DFT results

- tetragonal AuCu₆Zn (P4/mmm, No. 123): MACE-MPA-0 (machine-learned potential) elastic constant C44 70.45 GPa, Poisson's ratio (Hill average) 0.352, longitudinal speed of sound in a polycrystal 4.244 km/s, transverse speed of sound in a polycrystal 2.029 km/s, elastic Debye temperature 288.4 K
- rhombohedral Ga₂AlB₂P₅ (R3m, No. 160): PET-OMAD-S (machine-learned potential) elastic constant C44 50.04 GPa, Poisson's ratio (Hill average) 0.260, Vickers hardness (empirical estimate) 8.751 GPa, longitudinal speed of sound in a polycrystal 7.207 km/s, transverse speed of sound in a polycrystal 4.104 km/s, elastic Debye temperature 532.9 K
- rhombohedral DyY₂Si₆ (R3̄m, No. 166): PET-OMat-S (machine-learned potential) elastic constant C44 42.00 GPa, Poisson's ratio (Hill average) 0.418
- Y3Sc3RhSi2 (P-62m): PET-MAD-S 1.6 (machine-learned potential) elastic constant C44 50.42 GPa, Poisson's ratio (Hill average) 0.274, longitudinal speed of sound in a polycrystal 5.197 km/s, transverse speed of sound in a polycrystal 2.900 km/s, elastic Debye temperature 340.7 K